C at the symmetric tilt GB in hcp Ru with boundary plane (10-13) and tilt axis [1-210], solute in interstitial positions, 2.25 per nm² of boundary area | PBEsol + Landauer transport (remark: the same calculation in r2SCAN missed its lab check on pure metals' clean boundaries; may not be converged) | ΔRA relative to the clean boundary 0.024 fΩ m² | specific resistance 0.344 fΩ m² | average probability of electron reflection 37.6 % | areal Landauer conductance 1.091 ×10¹⁵ S/m²